{"compound": "wurtzite GaN", "space_group": "P63mc", "system": "interstitial H, charge +1", "method": "PBEsol", "d(H–N) to the closest N atom [Å]": 1.02, "d(H–Ga) to the closest Ga atom [Å]": 1.90, "interatomic distance r between H and its 2nd–4th closest Ga atoms [Å]": 2.40}